Calculations on interstitial carbon near the 4H-SiC(1-100)/SiO2 interface (0.6 Å into the amorphous SiO2 from interface 2, bonded to 1 O + 1 Si at charge +2, bonded to 3 Si at charge -2) with HISS (remark: one site in one model; one charge is only metastable; includes a wider rearrangement of the stack; its rebonding leaves an atom further out short of a bond; the defect moves or rebonds away from this site; the same calculation in HSE06 missed its lab check) yield a thermodynamic transition level ε(-1/-2) relative to the 4H-SiC valence band maximum of 3.94 eV.